1. oxygen in place of carbon close to where SiO2 meets the polar surfaces of the 4H polytype of SiC, within the 4H-SiC layer, 0.5 Å from its Si-polar (0001) face adjoining SiO2 at interface 1, site bonded to 4 Si: TASK (remark: one site in one model; shallow levels aren't counted; its depth differs with its charge) stable charge with the Fermi level at the VBM of 4H-SiC 2 e, stable charge with the Fermi level at the CBM of 4H-SiC 0.00 e
2. C dangling bond (backed by three Si) with added OH near the interface of Al2O3 on 4H-SiC(0001), distance from interface 2 1.1 Å, within 4H-SiC, (000-1) C-face in contact with Al2O3: hybrid DFT (HSE06) (remark: one site in one model; shallow levels aren't counted; a lower structure may be missing; the passivant also bonds to other atoms; the passivant doesn't stay bonded at the defect; the defect moves or rebonds away from this site; its depth differs with its charge) stable charge with the Fermi level at the VBM of 4H-SiC 1 e, stable charge with the Fermi level at the CBM of 4H-SiC 0.00 e